First-principles data

Compound, Symmetry, Case, Functional, Valence band maximum below the vacuum level [eV]
Ag2InBS4, I-4, "(110) surface, ending in AgBS2 over S, from the bulk band edges", DFT-r2SCAN, 5.99
rhodonite (Mn4CaSi5O15), -, "(1-11) face, terminated by O over Mn (out of MnSiO2), O (out of MnO), Mn (out of MnO), SiO2 (out of MnSiO2), O and O, from the bulk band edges", r2SCAN+U, 5.48